DFT results

Q: What does revPBE give for SnSi2 (Imma) (at 3 GPa)?
A: The average DOS within approximately ±0.2 eV of the Fermi level is 0.142 states/eV per atom.

Task: estimate the LDA result for PtPb2 (P-3m1) (with the lattice vectors of PtSb2).
Answer: average DOS within approximately ±0.2 eV of the Fermi level 0.455 states/eV per atom and average v_F 11.51 10⁵ m/s

Task: estimate the rSCAN result for KNaPbN2 (P-4m2) (remark: doubtful).
Answer: average DOS within approximately ±0.2 eV of the Fermi level 0.080 states/eV per atom

Task: estimate the revTPSS result for ordered Mo0.5W0.5N (P-6m2) ((0001) plane strained biaxially by +2%).
Answer: average DOS within approximately ±0.2 eV of the Fermi level 0.547 states/eV per atom